{"formula": "I4Li3Na", "sg": "Pm-3m, no. 221", "xc": "r²SCAN", "mass per unit volume [g/cc]": 3.950, "⟨dNN⟩ [Å]": 3.072, "unit-cell parameter a [Å]": 6.143, "Na–neighbour distance averaged over the 6 closest atoms [Å]": 3.072, "Li–neighbour distance averaged over the 6 closest atoms [Å]": 3.072}
{"formula": "Co6FeMnNi6Pt2", "sg": "I-42m, no. 121", "xc": "PBEsol", "mass per unit volume [g/cc]": 11.19, "⟨dNN⟩ [Å]": 2.477, "unit-cell parameter a [Å]": 5.025, "unit-cell edge length c [Å]": 14.19, "Fe–neighbour distance averaged over the 12 closest atoms [Å]": 2.480, "Mn–neighbour distance averaged over the 12 closest atoms [Å]": 2.489}
{"formula": "SnTi3O8", "sg": "P3m1", "xc": "PBEsol", "mass per unit volume [g/cc]": 2.130, "⟨dNN⟩ [Å]": 1.808, "unit-cell parameter a [Å]": 5.992, "unit-cell edge length c [Å]": 9.785, "Ti–neighbour distance averaged over the 4 closest atoms [Å]": 1.806}
{"formula": "C2Ge4PbSi4Sn", "sg": "Cm, no. 8", "xc": "r²SCAN", "mass per unit volume [g/cc]": 5.323, "⟨dNN⟩ [Å]": 2.228, "unit-cell parameter a [Å]": 16.75, "unit-cell parameter b [Å]": 3.785, "unit-cell edge length c [Å]": 7.595, "β (conventional cell) [degrees]": 102.7}
{"formula": "Ge2N4Sn", "sg": "P21/m, no. 11", "xc": "PBEsol", "mass per unit volume [g/cc]": 5.526, "⟨dNN⟩ [Å]": 1.866, "unit-cell parameter a [Å]": 8.269, "unit-cell parameter b [Å]": 3.190, "unit-cell edge length c [Å]": 8.338, "β (conventional cell) [degrees]": 119.0}
{"formula": "LiNaNbO6Ta", "sg": "R3, no. 146", "xc": "PBEsol", "mass per unit volume [g/cc]": 5.853, "⟨dNN⟩ [Å]": 1.969, "unit-cell parameter a [Å]": 5.341, "unit-cell edge length c [Å]": 13.77, "Li–neighbour distance averaged over the 6 closest atoms [Å]": 2.211, "Na–neighbour distance averaged over the 6 closest atoms [Å]": 2.408}
{"formula": "Al2Ga2InN6Y", "sg": "P1, no. 1", "xc": "PBEsol", "mass per unit volume [g/cc]": 5.332, "⟨dNN⟩ [Å]": 1.949, "unit-cell parameter a [Å]": 5.214, "unit-cell parameter b [Å]": 5.746, "unit-cell edge length c [Å]": 5.764, "Y–neighbour distance averaged over the 4 closest atoms [Å]": 2.270}
{"formula": "Li8Cd4Sn3Pd", "sg": "Pm-3m", "xc": "PBEsol", "mass per unit volume [g/cc]": 5.861, "⟨dNN⟩ [Å]": 2.759, "unit-cell parameter a [Å]": 6.497, "Pd–neighbour distance averaged over the 8 closest atoms [Å]": 2.704, "Sn–neighbour distance averaged over the 8 closest atoms [Å]": 2.851}
{"formula": "LaScBr4Cl2", "sg": "Pm", "xc": "PBEsol", "mass per unit volume [g/cc]": 4.098, "⟨dNN⟩ [Å]": 2.780, "unit-cell parameter a [Å]": 7.928, "unit-cell parameter b [Å]": 3.793, "unit-cell edge length c [Å]": 8.476, "β (conventional cell) [degrees]": 114.1}
{"formula": "C2HfZr", "sg": "P4/mmm, no. 123", "xc": "r²SCAN", "mass per unit volume [g/cc]": 9.542, "⟨dNN⟩ [Å]": 2.338, "Hf–neighbour distance averaged over the 6 closest atoms [Å]": 2.338, "Zr–neighbour distance averaged over the 6 closest atoms [Å]": 2.338}
{"formula": "Cd12Se9TeS2", "sg": "Cm", "xc": "PBE", "mass per unit volume [g/cc]": 5.253, "⟨dNN⟩ [Å]": 2.652, "unit-cell parameter a [Å]": 16.18, "unit-cell parameter b [Å]": 13.14, "unit-cell edge length c [Å]": 7.580, "β (conventional cell) [degrees]": 117.9}
{"formula": "Al2As4GaIn2Sb", "sg": "Cm, no. 8", "xc": "r²SCAN", "mass per unit volume [g/cc]": 4.907, "⟨dNN⟩ [Å]": 2.509, "unit-cell parameter a [Å]": 13.89, "unit-cell parameter b [Å]": 4.204, "unit-cell edge length c [Å]": 10.29, "β (conventional cell) [degrees]": 119.3}
{"formula": "As4Ga3In3Sb2", "sg": "Cm, no. 8", "xc": "PBEsol", "mass per unit volume [g/cc]": 5.547, "⟨dNN⟩ [Å]": 2.540, "unit-cell parameter a [Å]": 7.368, "unit-cell parameter b [Å]": 12.78, "unit-cell edge length c [Å]": 7.397, "β (conventional cell) [degrees]": 109.4}
{"formula": "C6Cr2Ta3V", "sg": "P3, no. 143", "xc": "PBE", "mass per unit volume [g/cc]": 9.847, "⟨dNN⟩ [Å]": 2.023, "unit-cell parameter a [Å]": 5.116, "unit-cell edge length c [Å]": 5.727, "V–neighbour distance averaged over the 3 closest atoms [Å]": 2.091, "Cr–neighbour distance averaged over the 3 closest atoms [Å]": 1.967}
{"formula": "ZrPbO4", "sg": "I41/amd", "xc": "PBEsol", "mass per unit volume [g/cc]": 7.315, "⟨dNN⟩ [Å]": 2.067, "unit-cell parameter a [Å]": 6.828, "unit-cell edge length c [Å]": 7.059, "Pb–neighbour distance averaged over the 4 closest atoms [Å]": 2.054}
{"formula": "Ga6As5N", "sg": "P31m", "xc": "PBEsol", "mass per unit volume [g/cc]": 5.497, "⟨dNN⟩ [Å]": 2.239, "unit-cell parameter a [Å]": 6.669, "unit-cell edge length c [Å]": 6.328, "N–neighbour distance averaged over the 4 closest atoms [Å]": 2.000, "As–neighbour distance averaged over the 4 closest atoms [Å]": 2.450}
{"formula": "AsBiNi2P2", "sg": "P21, no. 4", "xc": "PBEsol", "mass per unit volume [g/cc]": 8.028, "⟨dNN⟩ [Å]": 2.318, "unit-cell parameter a [Å]": 5.741, "unit-cell parameter b [Å]": 5.802, "unit-cell edge length c [Å]": 5.765, "β (conventional cell) [degrees]": 93.62}
{"formula": "AlInO3", "sg": "R-3c, no. 167", "xc": "PBE", "mass per unit volume [g/cc]": 5.104, "⟨dNN⟩ [Å]": 1.827, "unit-cell parameter a [Å]": 5.338, "unit-cell edge length c [Å]": 15.02, "Al–neighbour distance averaged over the 3 closest atoms [Å]": 1.736}
{"formula": "AlAsIn2N2", "sg": "Cm, no. 8", "xc": "PBE", "mass per unit volume [g/cc]": 5.702, "⟨dNN⟩ [Å]": 2.148, "unit-cell parameter a [Å]": 19.58, "unit-cell parameter b [Å]": 3.489, "unit-cell edge length c [Å]": 6.134, "β (conventional cell) [degrees]": 91.99}
{"formula": "S5Se3Sn3Zr", "sg": "P1, no. 1", "xc": "r2SCAN+D3(BJ)", "mass per unit volume [g/cc]": 4.810, "⟨dNN⟩ [Å]": 2.582, "unit-cell parameter a [Å]": 6.069, "unit-cell parameter b [Å]": 7.443, "unit-cell edge length c [Å]": 7.446, "Se–neighbour distance averaged over the 3 closest atoms [Å]": 2.701}
{"formula": "C2NbTa", "sg": "Pm, no. 6", "xc": "r²SCAN", "mass per unit volume [g/cc]": 10.22, "⟨dNN⟩ [Å]": 2.151, "unit-cell parameter a [Å]": 5.188, "unit-cell parameter b [Å]": 3.010, "unit-cell edge length c [Å]": 9.299, "β (conventional cell) [degrees]": 90.19}
{"formula": "Ni8Ag2Cu2SnSb3", "sg": "I4/mmm", "xc": "PBEsol", "mass per unit volume [g/cc]": 9.939, "⟨dNN⟩ [Å]": 2.561, "unit-cell parameter a [Å]": 6.001, "unit-cell edge length c [Å]": 12.03, "Sn–neighbour distance averaged over the 8 closest atoms [Å]": 2.593, "Sb–neighbour distance averaged over the 8 closest atoms [Å]": 2.604}
{"formula": "C5Hf3N3Nb5", "sg": "Amm2, no. 38", "xc": "r²SCAN", "mass per unit volume [g/cc]": 10.01, "⟨dNN⟩ [Å]": 2.225, "unit-cell parameter a [Å]": 4.493, "unit-cell parameter b [Å]": 6.377, "unit-cell edge length c [Å]": 12.77, "N–neighbour distance averaged over the 6 closest atoms [Å]": 2.265}
{"formula": "InN3ScY", "sg": "Pmmm, no. 47", "xc": "PBEsol", "mass per unit volume [g/cc]": 6.315, "⟨dNN⟩ [Å]": 2.296, "unit-cell parameter a [Å]": 3.298, "unit-cell parameter b [Å]": 4.720, "unit-cell edge length c [Å]": 9.822, "Sc–neighbour distance averaged over the 6 closest atoms [Å]": 2.312}